Simulation summary

HgCd2SeS2 [Cmc21] | G0W0 from r²SCAN (with r²SCAN's spin-orbit coupling added) | computed direct bandgap E_g,dir (G0W0 with SOC) 1.46 eV | computed ΔE_g (direct minus fundamental, SOC-corrected G0W0) 0.00 eV
MgBe3Te4 [Pmn21] | G0W0 from r²SCAN (with r²SCAN's spin-orbit coupling added) | computed direct bandgap E_g,dir (G0W0 with SOC) 3.38 eV | computed ΔE_g (direct minus fundamental, SOC-corrected G0W0) 0.00 eV
Zn₃MgSe₄ [No. 121] | G0W0 from r²SCAN (with r²SCAN's spin-orbit coupling added) | computed direct bandgap E_g,dir (G0W0 with SOC) 3.07 eV | computed ΔE_g (direct minus fundamental, SOC-corrected G0W0) 0.00 eV
Al₄Ga₂O₉ [No. 165] | G0W0 from r²SCAN (with r²SCAN's spin-orbit coupling added) | computed direct bandgap E_g,dir (G0W0 with SOC) 7.87 eV | computed ΔE_g (direct minus fundamental, SOC-corrected G0W0) 0.04 eV